Simulation summary

According to r²SCAN, a neutral In vacancy in Sc2InN3 in Pmmm (24-atom cell) (remark: doubtful: the moment doesn't fit the electron count, so bands are partly filled on this k-mesh) has a net magnetic moment of the simulation cell (spin only) of 2.824 μ_B and a largest atomic spin magnetic moment of 0.526 μ_B.